First-principles data

crystal, symmetry, case, method, remark, result
Pd3Pt3Fe2, P4mm, "+2.4% (001) biaxial strain, out-of-plane dimension fixed", DFT-PBEsol, doubtful, strain energy E_s 23.10 meV/atom
HfSrLi2Ge2, P-62m, uniaxial strain ∥ [11-20]: -3.6%, DFT-PBE, -, strain energy E_s 7.434 meV/atom; uniaxial stress (tension positive) -3.173 GPa
Y2Sc3InN6, Cm, -1.2% biaxial strain in the (001) plane, SevenNet-0 (machine-learned potential), -, "strain energy E_s 3.959 meV/atom; average in-plane normal stress (+ tensile, − compressive) -4.146 GPa"
BiIn2Br, Imm2, ε_biax = +1.5% in the (001) plane, PET-OMat-S (machine-learned potential), doubtful: it relaxed to a cell whose proportions differ from the given one's by over 8%, "strain energy E_s 2.479 meV/atom; average in-plane normal stress (+ tensile, − compressive) 0.788 GPa"
chalcopyrite copper aluminium ditelluride, -, uniaxial strain ∥ [110]: -1.2%, DFT-PBEsol, -, strain energy E_s 0.886 meV/atom; uniaxial stress (tension positive) -0.849 GPa
WSnO5, Cc, uniaxial strain ∥ [010]: -3%, DFT (r2SCAN), -, strain energy E_s 5.087 meV/atom; uniaxial stress (tension positive) -4.256 GPa
tungsten dinitride (WN2), P-6m2, uniaxial strain ∥ [1-100]: -1%, DFT (r2SCAN), -, strain energy E_s 1.627 meV/atom; uniaxial stress (tension positive) -5.495 GPa
Pt2CuAl6, I4/mmm, +1.5% biaxial strain in the (001) plane, DFT-PBE, doubtful, strain energy E_s 3.591 meV/atom
Ru2ReYSi2, Cmmm, "[100] axis strained by +2%, remaining dimensions unchanged", SevenNet-0 (machine-learned potential), -, strain energy E_s 3.954 meV/atom; uniaxial stress (tension positive) 3.780 GPa
Pt7Cu, Fm-3m, uniaxial strain ∥ [110]: -1%, GFN1-xTB (tight binding), -, strain energy E_s 0.112 meV/atom; uniaxial stress (tension positive) -0.393 GPa
ordered Sn0.2Si0.8C, P3m1, uniaxial strain ∥ [1-100]: -2%, PET-MAD-S 1.6 (machine-learned potential), -, strain energy E_s 5.286 meV/atom; uniaxial stress (tension positive) -7.555 GPa
ordered AlAs0.5Sb0.5, R3m, ε_biax = -1% in the (11-20) plane, TPSS, -, "strain energy E_s 2.128 meV/atom; average in-plane normal stress (+ tensile, − compressive) -1.269 GPa"
ordered Hf0.5Zr0.5O2, P-4m2, "+1.6% (001) biaxial strain, out-of-plane dimension fixed", DFT (LDA), -, "strain energy E_s 10.83 meV/atom; average in-plane normal stress (+ tensile, − compressive) 9.849 GPa"
ordered AlP0.4As0.6, I-4m2, uniaxial strain ∥ [100]: +1%, MACE-MPA-0 (machine-learned potential), -, strain energy E_s 0.733 meV/atom; uniaxial stress (tension positive) 1.054 GPa
ordered Ge0.5Si0.5O2, Cmmm, "+3% (001) biaxial strain, out-of-plane dimension fixed", DFT-PBEsol, -, "strain energy E_s 22.23 meV/atom; average in-plane normal stress (+ tensile, − compressive) 13.00 GPa"
Nb2ZrHf2N5, I4mm, ε_biax = +0.8% in the (100) plane, PET-MAD-S 1.6 (machine-learned potential), -, "strain energy E_s 1.935 meV/atom; average in-plane normal stress (+ tensile, − compressive) 3.322 GPa"
TiSnPb2O6, P4mm, ε_biax = -2% in the (001) plane, DFT (r2SCAN), -, "strain energy E_s 7.218 meV/atom; average in-plane normal stress (+ tensile, − compressive) -3.605 GPa"
α-lithium metaaluminate, R-3m, ε_biax = +0.5% in the (0001) plane, PET-OMat-S (machine-learned potential), -, "strain energy E_s 0.619 meV/atom; average in-plane normal stress (+ tensile, − compressive) 2.360 GPa"
Mn2IrBa3O9, R3m, ε_biax = -4.5% in the (0001) plane, MACE-MPA-0 (machine-learned potential), -, "strain energy E_s 36.51 meV/atom; average in-plane normal stress (+ tensile, − compressive) -10.07 GPa"
hcp elemental iron, P6_3/mmc, ε_biax = +2.25% in the (10-10) plane, EAM (force field), -, "strain energy E_s -26.76 meV/atom; average in-plane normal stress (+ tensile, − compressive) -0.265 GPa"
ordered Ga0.5Al0.5P, P-4m2, ε_biax = +1% in the (001) plane, rSCAN, -, "strain energy E_s 1.826 meV/atom; average in-plane normal stress (+ tensile, − compressive) 1.414 GPa"
ZrHfCN, R3m, ε_biax = +3% in the (0001) plane, SevenNet-l3i5 (machine-learned potential), -, "strain energy E_s 29.84 meV/atom; average in-plane normal stress (+ tensile, − compressive) 12.31 GPa"
Pd2CaP2, I4/mmm, ε_biax = +2% in the (001) plane, PET-OMat-S (machine-learned potential), -, "strain energy E_s 5.555 meV/atom; average in-plane normal stress (+ tensile, − compressive) 2.627 GPa"
Sn2SiGeO8, P1, -1.6% biaxial strain in the (010) plane, DFT (r2SCAN), -, "strain energy E_s 1.165 meV/atom; average in-plane normal stress (+ tensile, − compressive) -0.609 GPa"
AuAg9In2, Cmmm, +1.6% uniaxial strain along [100], PET-MAD-S 1.6 (machine-learned potential), -, strain energy E_s 0.890 meV/atom; uniaxial stress (tension positive) 0.927 GPa
Li2ClF, P4/mmm, +1.5% uniaxial strain along [100], PBE+D3(BJ), -, strain energy E_s 0.758 meV/atom; uniaxial stress (tension positive) 1.267 GPa
SnCs2BrI5, I4mm, "+2.4% (001) biaxial strain, out-of-plane dimension fixed", DFT-PBEsol, -, "strain energy E_s 2.929 meV/atom; average in-plane normal stress (+ tensile, − compressive) 0.470 GPa"
trigonal platinum dibismuthide, P31m, ε_biax = -1% in the (0001) plane, DFT-PBE, doubtful, strain energy E_s 1.722 meV/atom
ordered Cd0.5Zn0.5S, P3m1, uniaxial strain ∥ [11-20]: +2%, PET-OMAD-S (machine-learned potential), -, strain energy E_s 1.663 meV/atom; uniaxial stress (tension positive) 1.208 GPa
GaInSe3, -, "2D sheet, uniaxial ΔL/L_0 = +1% along the in-plane direction orthogonal to a shortest lattice vector", DFT-PBE, -, strain energy E_s 0.517 meV/atom; uniaxial membrane stress (negative in compression) 0.653 N/m
Al4Cu15, P4/mmm, ε_biax = -2% in the (001) plane, DFT (r2SCAN), doubtful, strain energy E_s 5.145 meV/atom
dibismuth tritelluride (Bi2Te3), R-3m, "+1.5% (0001) biaxial strain, out-of-plane dimension fixed", DFT (LDA), -, "strain energy E_s 4.592 meV/atom; average in-plane normal stress (+ tensile, − compressive) 1.428 GPa"